Simulation summary

Task: estimate the r2SCAN+rVV10 result for the band of the antisymmetric C-H stretch of CH2 bonded to C and Si (mixed with the C-H stretch of CH2 bonded to two C; one mode per cell) at the reacting site before the step O-H* + O-Si(nPr)Cl2* → (O)2Si(nPr)Cl* + HCl (earlier: Si(nPr)Cl3 binds at O-H and loses Cl as HCl) on a-SiO$_{2}$ terminated by OH at an areal density of 4.1 nm⁻² (cell area 1.5 nm²) (remark: such values missed their lab check in r2SCAN+rVV10; one small patch, and a learned potential made the glass).
Answer: harmonic normal-mode frequency 3043 cm⁻¹, ν$_{anh}$ (Morse estimate) 2913 cm⁻¹ and harmonic frequency ω of the deuterated analog (D for H) 2251 cm⁻¹

Task: estimate the PBEsol at r2SCAN's lattice result for a complex of a vacancy on the lanthanum sublattice and a hydrogen interstitial defect in A-lanthana (charge -2, C1 but nearly Cs symmetry, local vibrational mode: the 2nd highest of 3, a bend or wag of H across its bond to O).
Answer: mode frequency (harmonic) 600 cm⁻¹

Q: What does RPBE at r2SCAN's lattice give for a complex of nitrogen on the oxygen site and a hydrogen interstitial defect in α-tin monoxide (charge 0, C1 but nearly Cs symmetry, local vibrational mode: the 2nd highest of 4, a bend or wag of H across its bond to N)?
A: The mode frequency (harmonic) is 947 cm⁻¹.

Task: estimate the PBEsol at r2SCAN's lattice result for a complex of aluminum on the zinc site and sodium on the zinc site in sphalerite (zinc sulphide) (charge 0, Cs symmetry, local vibrational mode: the 3rd highest of 5 found about its light atoms) (remark: the defect has a further local mode, which wasn't calculated).
Answer: harmonic wavenumber for a supercell of 64 lattice sites with single-k-point sampling 407 cm⁻¹

Task: estimate the PBEsol at r2SCAN's lattice result for a complex of niobium on the hafnium site and a hydrogen interstitial defect in monoclinic hafnia (charge -1, C1 symmetry, local vibrational mode: the 2nd highest of 3).
Answer: mode frequency (harmonic) 1207 cm⁻¹

Task: estimate the rev-vdW-DF2 result for the band of the antisymmetric deformation of SiH3 bonded to Si (mixed with the antisymmetric deformation of SiH3 bonded to Ge; 2 modes per cell) at the reacting site after the step Si2H6(g) → SiH3* + SiH3* (at two bonded surface atoms (bare Si and bare Ge)) on otherwise H-passivated (110) surface of Si (cell area 1.3 nm²) (remark: the product may have lower forms).
Answer: mean harmonic wavenumber weighted by IR intensity 896 cm⁻¹

Task: estimate the rev-vdW-DF2 result for the band of the wag of CH2 bonded to two C (mixed with the C-C stretch of CH2 bonded to two C; C-C stretch of CH bonded to two C and Ru; the lower in wavenumber of 2 such; one mode per cell) at the reacting site after the step Ru(chd)(CO)3 → Ru(chd)(CO)2* + CO (chd = 1,3-cyclohexadiene) on NH$_{2}$/NH-terminated β-Si$_{3}$N$_{4}$(0001) (6.0 NH$_{2}$ nm⁻², 6.0 NH nm⁻²) (cell area 1.5 nm²) (remark: such values missed their lab check in r2SCAN+rVV10; the product may have lower forms).
Answer: harmonic normal-mode frequency 1239 cm⁻¹

Q: What does r2SCAN meta-GGA give for a complex of boron on the gallium site and tin on the gallium site in gallium arsenide (charge +1, Cs symmetry, local vibrational mode: the highest of 3)?
A: The mode frequency (harmonic) is 501 cm⁻¹, the harmonic wavenumber for a supercell of 64 lattice sites with single-k-point sampling is 505 cm⁻¹ and the harmonic vibrational frequency with the defect's ¹¹B replaced by ¹⁰B is 523 cm⁻¹.

Q: What does r2SCAN+rVV10 give for the band of the symmetric Ru-O stretch of O bonded to Pt and Ru (one mode per cell) at the reacting site after the step RuO4 → RuO3* + O* on bare Pt(111) (1.1 nm² cell) (remark: such values missed their lab check in r2SCAN+rVV10; the product may have lower forms)?
A: The harmonic normal-mode frequency is 744 cm⁻¹.

Task: estimate the RPBE at r2SCAN's lattice result for a complex of zirconium on the aluminum site and a hydrogen interstitial defect in aluminum nitride (charge -1, Cs symmetry, local vibrational mode: the 3rd highest of 3).
Answer: mode frequency (harmonic) 1215 cm⁻¹

Task: estimate the r2SCAN+rVV10 result for the band of the up-and-down vibration of H bonded to three Mo (mixed with the in-plane vibration of H bonded to three Mo; one mode per cell) at the reacting site before the step Et* + H* → C2H6 (earlier: C2H6 dissociates at a bond to H) on bare Mo(110) (1.1 nm² cell) (remark: such values missed their lab check in r2SCAN+rVV10).
Answer: harmonic normal-mode frequency 1143 cm⁻¹ and harmonic frequency ω of the deuterated analog (D for H) 809 cm⁻¹

Task: estimate the HSE06 at r2SCAN's lattice result for a complex of beryllium on the gallium site and tellurium on the arsenic site in CuAu-I ordered In$_{0.5}$Ga$_{0.5}$As (In and Ga in alternate (001) planes (the real alloy is mostly random), charge 0, Cs symmetry, local vibrational mode: the 2nd highest of 3).
Answer: harmonic wavenumber for a supercell of 64 lattice sites with single-k-point sampling 457 cm⁻¹

Task: estimate the DFT (PBEsol) result for the band of the O-H stretch of OH bonded to two Al (the higher in wavenumber of 2 such; 3 modes per cell) at the reacting site before the step Ru(dmbd)(CO)3 → Ru(dmbd)(CO)2* + CO (dmbd = 2,3-dimethylbutadiene) on hydroxylated α-Al$_{2}$O$_{3}$(0001) with a bridging OH density of 15.3 nm⁻² (cell area 1.4 nm²) (remark: such values missed their lab check in r2SCAN+rVV10).
Answer: mean harmonic wavenumber weighted by IR intensity 3757 cm⁻¹

Task: estimate the r2SCAN meta-GGA result for a complex of nitrogen on the phosphorus site and silicon on the gallium site in gallium phosphide (charge -1, Cs symmetry, local vibrational mode: the highest of 8, shared by the defect's N and Si).
Answer: mode frequency (harmonic) 817 cm⁻¹, harmonic wavenumber for a supercell of 64 lattice sites with single-k-point sampling 816 cm⁻¹, harmonic frequency with the defect's ²⁸Si replaced by ³⁰Si 811 cm⁻¹ and harmonic vibrational frequency with the defect's ¹⁴N replaced by ¹⁵N 796 cm⁻¹

Task: estimate the r2SCAN+rVV10 result for the band of the Mo-O stretch of O bonded to Mo (one mode per cell) at the reacting site before the step MoO2Cl* → MoO2* + Cl* (earlier: MoO2Cl2 dissociates at its bond to Cl) on pristine Ge(100) in the p(2×2) asymmetric-dimer structure (cell area 1.3 nm²).
Answer: harmonic normal-mode frequency 983 cm⁻¹

Task: estimate the r2SCAN+rVV10 result for the band of the antisymmetric N-C stretch of CH3 bonded to N (mixed with the rock of CH3 bonded to N; the lower in wavenumber of 2 such; 2 modes per cell) at the reacting site after the step Ti(NMe2)4 → Ti(NMe2)3* + NMe2* on Ru(0001)-(2×2)-O (hcp hollow, 1/4 ML) (cell area 1.0 nm²) (remark: such values missed their lab check in r2SCAN+rVV10; the product may have lower forms).
Answer: mean harmonic wavenumber weighted by IR intensity 1039 cm⁻¹ and harmonic frequency ω of the deuterated analog (D for H) 809 cm⁻¹